1. Pd12AgSn3 in P4/mmm, no. 123, tin-site antimony (site 1 of 2), substitution level 1/6: HSEsol density of states within about 0.4 eV of the Fermi level 0.442 states/eV per atom
2. La3ZnO in Imma: optPBE-vdW density of states within about 0.4 eV of the Fermi level 0.800 states/eV per atom
3. LaY14Zr in P4/mmm: r²SCAN+SOC density of states within about 0.4 eV of the Fermi level 1.556 states/eV per atom
4. La5Cu2Bi in I4/mcm, Ba substituting for La (12-fold site), 1 in 20: PBEsol (remark: doubtful: the cells may differ in a second way, such as a distortion that only some of them made, so their differences needn't come from the stated change) density of states within about 0.4 eV of the Fermi level 1.184 states/eV per atom
5. MgLa2Pt3Zn4 in P-4m2, no. 115, neutral interstitial zinc, 30-atom supercell: HSE12s density of states within about 0.4 eV of the Fermi level 0.432 states/eV per atom
6. Be2Hf in P6/mmm, Ga substituting for Be, 1 in 24: r²SCAN density of states within about 0.4 eV of the Fermi level 0.492 states/eV per atom
7. PdPtNi2Ge2 in P4mm, no. 99, palladium-site gold, substitution level 1/4: HSE06 density of states within about 0.4 eV of the Fermi level 0.223 states/eV per atom
8. W2Cr2CN3 in P-6m2: PBEsol density of states within about 0.4 eV of the Fermi level 0.549 states/eV per atom, shear modulus (Hill average) 228.5 GPa, Young's modulus (Hill average) 570.3 GPa, elastic constant C11 692.9 GPa, elastic constant C12 172.6 GPa, elastic constant C13 210.0 GPa
9. Y2MnNi3Ga4 in P-4m2: r²SCAN density of states within about 0.4 eV of the Fermi level 0.626 states/eV per atom, spin polarisation near the Fermi level -1.75 %, largest spin moment on one atom 3.764 μB
10. Pd14ZnAs in Amm2, no. 38, neutral palladium monovacancy (site 6 of 7), 32-atom supercell: optB88-vdW density of states within about 0.4 eV of the Fermi level 1.137 states/eV per atom
11. PdCuZnAl in P4mm, no. 99: vdW-DF-cx density of states within about 0.4 eV of the Fermi level 0.273 states/eV per atom
12. Fe2TlSnO6 in R3, As substituting for Sn, 1 in 4: r²SCAN (remark: doubtful: the cells may differ in a second way, such as a distortion that only some of them made, so their differences needn't come from the stated change) density of states within about 0.4 eV of the Fermi level 0.280 states/eV per atom, spin polarisation near the Fermi level -38.27 %, net spin moment of the cell 1.012 μB
13. PtAu4 in I4/m, no. 87: PBEsol density of states within about 0.4 eV of the Fermi level 0.359 states/eV per atom
14. H2I3 in Fdd2, no. 43, iodine-site tellurium (site 1 of 2), substitution level 1/18: HSE06+D3(BJ) (remark: doubtful) density of states within about 0.4 eV of the Fermi level 0.189 states/eV per atom
15. Au3InGaSn in P21/m: OFR2 density of states within about 0.4 eV of the Fermi level 0.344 states/eV per atom
16. LaNiO3 in R-3c, V substituting for La, 1 in 8: r²SCAN-L (remark: doubtful) density of states within about 0.4 eV of the Fermi level 0.220 states/eV per atom, net spin moment of the cell 9.973 μB, largest spin moment on one atom 1.097 μB
17. FeAlSi in I4mm, no. 107, neutral iron monovacancy, 27-atom supercell: HISS density of states within about 0.4 eV of the Fermi level 0.146 states/eV per atom, spin polarisation near the Fermi level 55.08 %, net spin moment of the cell 9.041 μB, largest spin moment on one atom 1.750 μB
18. Y8P3S4 in C2/m, no. 12, neutral sulfur monovacancy (site 3 of 3), 30-atom supercell: r²SCAN density of states within about 0.4 eV of the Fermi level 0.402 states/eV per atom
19. Ba3Zr2TaO9 in P-3m1, no. 164: HSE06 density of states within about 0.4 eV of the Fermi level 0.171 states/eV per atom
20. La2NiN2 in I4/mmm, no. 139, neutral nitrogen monovacancy, 25-atom supercell: SG4 density of states within about 0.4 eV of the Fermi level 0.422 states/eV per atom
21. Zr6PdBi2 in P31m, no. 157, bismuth-site lead, substitution level 1/6: MS-B86bl density of states within about 0.4 eV of the Fermi level 0.792 states/eV per atom
22. Ru3Pt2 in I4/mmm, no. 139: PBEsol density of states within about 0.4 eV of the Fermi level 1.075 states/eV per atom
23. Ba2IrRh3Ga10 in Cm, no. 8: PBEsol density of states within about 0.4 eV of the Fermi level 0.454 states/eV per atom, energy of mixing from BaIr2Ga5 and BaRh2Ga5 in the Immm structure -0.148 meV/atom
24. Sr4CaCdAl14 in I-42m, no. 121: vdW-DF density of states within about 0.4 eV of the Fermi level 0.347 states/eV per atom